Simulation summary

[r²SCAN with semicore states] amorphous InGaZnO4 cooled from the melt at 3 K/ps, O atom (bonded to 1 In, 1 Ga and 2 Zn at 1.91 to 2.13 Å), pristine structure from quench run 1 (remark: such values missed their lab check; a learned potential made the glass): ¹⁷O quadrupole coupling C_Q (eQV_zz/h) = -2.89 MHz